Task: estimate the r2SCAN+rVV10 result for the reaction Ge-Ge + CH3OH → Ge-OCH3 + H-Ge of one molecule with one Ge-Ge bond in GeSe in non-crystalline form (TS, typical 2.47 Å Ge–Ge bond with attacked Ge (2 Se, 2 Ge) and leaving Ge (2 Se, 2 Ge, angles to the bond 91°, 102°, 151°)) (remark: a learned potential made the glass).
Answer: q_Bader(attacked Ge) 0.93 e, Bader effective charge of the departing Ge atom 0.59 e, net Bader charge on the reacting molecule's O -1.14 e and Bader effective charge of the H atom that undergoes transfer 0.14 e

Q: What does r2SCAN+rVV10 give for the reaction Ge-Se + HF → Ge-F + H-Se of one molecule with one Ge-Se bond in amorphous GeSe2 (at one 2.41 Å bond picked as typical, with the attacked Ge bonded to 4 Se, and the leaving Se to 2 Ge at an angle of 103° to the bond, before the molecule comes) (remark: a learned potential made the glass)?
A: The q_Bader(attacked Ge) is 0.97 e and the Bader effective charge of the departing Se atom is -0.51 e.